With r²SCAN+U, we obtain for ZnCoF4 (P21/c) (at 300 K) a grain-interior phonon thermal conductivity parallel to a at 100 nm grain size of 6.0 W m⁻¹ K⁻¹, a single-grain lattice thermal conductivity κl (b axis, 100 nm grain) of 5.3 W m⁻¹ K⁻¹ and a single-grain lattice thermal conductivity κl (c axis, 100 nm grain) of 6.3 W m⁻¹ K⁻¹.

Calculations on Ba4KSb3O (I4/mcm, no. 140) (temp. 300 K) with r²SCAN+rVV10 yield a grain-interior phonon thermal conductivity parallel to a at 100 nm grain size of 0.94 W m⁻¹ K⁻¹, a single-grain lattice thermal conductivity κl (b axis, 100 nm grain) of 0.94 W m⁻¹ K⁻¹ and a single-grain lattice thermal conductivity κl (c axis, 100 nm grain) of 1.1 W m⁻¹ K⁻¹.

With DFT-r2SCAN, we obtain for Ga2SrO4 (P21/c, no. 14) (temp. 600 K) a grain-interior phonon thermal conductivity parallel to a at 100 nm grain size of 1.0 W m⁻¹ K⁻¹, a single-grain lattice thermal conductivity κl (b axis, 100 nm grain) of 1.1 W m⁻¹ K⁻¹ and a single-grain lattice thermal conductivity κl (c axis, 100 nm grain) of 1.0 W m⁻¹ K⁻¹.

With DFT-r2SCAN, we obtain for Sm2OS2 (P21/c) (at 300 K) a grain-interior phonon thermal conductivity parallel to a at 100 nm grain size of 2.1 W m⁻¹ K⁻¹, a single-grain lattice thermal conductivity κl (b axis, 100 nm grain) of 2.7 W m⁻¹ K⁻¹ and a single-grain lattice thermal conductivity κl (c axis, 100 nm grain) of 2.4 W m⁻¹ K⁻¹.

Calculations on AgAuTeS3 (P21/m) (at 300 K) with DFT-r2SCAN yield a grain-interior phonon thermal conductivity parallel to a at 100 nm grain size of 0.67 W m⁻¹ K⁻¹, a single-grain lattice thermal conductivity κl (b axis, 100 nm grain) of 1.6 W m⁻¹ K⁻¹ and a single-grain lattice thermal conductivity κl (c axis, 100 nm grain) of 1.4 W m⁻¹ K⁻¹.

Calculations on SrCa5Te6 (C2/m) (at 300 K) with r²SCAN+rVV10 yield a grain-interior phonon thermal conductivity parallel to a at 100 nm grain size of 4.1 W m⁻¹ K⁻¹, a single-grain lattice thermal conductivity κl (b axis, 100 nm grain) of 3.6 W m⁻¹ K⁻¹ and a single-grain lattice thermal conductivity κl (c axis, 100 nm grain) of 4.2 W m⁻¹ K⁻¹.

With DFT-r2SCAN, we obtain for IrPSe (Pca21) (at 300 K) a grain-interior phonon thermal conductivity parallel to a at 100 nm grain size of 15 W m⁻¹ K⁻¹, a single-grain lattice thermal conductivity κl (b axis, 100 nm grain) of 12 W m⁻¹ K⁻¹ and a single-grain lattice thermal conductivity κl (c axis, 100 nm grain) of 15 W m⁻¹ K⁻¹.

With r²SCAN+rVV10, we obtain for Sr2P2Se6 (P21/c, no. 14) (temp. 300 K) a grain-interior phonon thermal conductivity parallel to a at 100 nm grain size of 0.93 W m⁻¹ K⁻¹, a single-grain lattice thermal conductivity κl (b axis, 100 nm grain) of 0.90 W m⁻¹ K⁻¹ and a single-grain lattice thermal conductivity κl (c axis, 100 nm grain) of 1.2 W m⁻¹ K⁻¹.

Calculations on Ag2ZnSiTe4 (I-42m) (at 300 K) with r²SCAN+rVV10 yield a grain-interior phonon thermal conductivity parallel to a at 100 nm grain size of 1.1 W m⁻¹ K⁻¹, a single-grain lattice thermal conductivity κl (b axis, 100 nm grain) of 1.1 W m⁻¹ K⁻¹ and a single-grain lattice thermal conductivity κl (c axis, 100 nm grain) of 0.61 W m⁻¹ K⁻¹.

Calculations on HfBa2Te2S2 (I4/mmm, no. 139) (temp. 300 K) with r²SCAN+rVV10 yield a grain-interior phonon thermal conductivity parallel to a at 100 nm grain size of 2.8 W m⁻¹ K⁻¹, a single-grain lattice thermal conductivity κl (b axis, 100 nm grain) of 2.8 W m⁻¹ K⁻¹ and a single-grain lattice thermal conductivity κl (c axis, 100 nm grain) of 0.89 W m⁻¹ K⁻¹.

With DFT-r2SCAN, we obtain for Y2Se2S (Cmcm, no. 63) (temp. 300 K) a grain-interior phonon thermal conductivity parallel to a at 100 nm grain size of 2.8 W m⁻¹ K⁻¹, a single-grain lattice thermal conductivity κl (b axis, 100 nm grain) of 1.7 W m⁻¹ K⁻¹ and a single-grain lattice thermal conductivity κl (c axis, 100 nm grain) of 1.6 W m⁻¹ K⁻¹.

With r²SCAN+rVV10, we obtain for NiPS3 (C2/m, no. 12) (temp. 600 K) a grain-interior phonon thermal conductivity parallel to a at 100 nm grain size of 4.6 W m⁻¹ K⁻¹, a single-grain lattice thermal conductivity κl (b axis, 100 nm grain) of 4.4 W m⁻¹ K⁻¹ and a single-grain lattice thermal conductivity κl (c axis, 100 nm grain) of 1.0 W m⁻¹ K⁻¹.